DFT results

monoclinic Ti(CO₃)₂ (titanium(IV) carbonate) (P2₁/c, monoclinic); DFT (r2SCAN); ρ: 2.67 g/cc; decomposition energy (negative if stable): 47 meV/atom; cohesive energy of the solid: 6.08 eV atom⁻¹
hexagonal Ti₃GeN₂ (P6₃/mmc, hexagonal); DFT-PBEsol; line resistivity at 8 nm linewidth and 300 K (square cross-section): 49.0 μΩ cm
Ca4PdO6 (R-3c); DFT (r2SCAN); ΔEf: -2.5 eV atom⁻¹
hexagonal HfPtAl (P-62m, hexagonal); DFT (r2SCAN); modulus of elasticity in shear: 50 GPa; elastic modulus (E): 137 GPa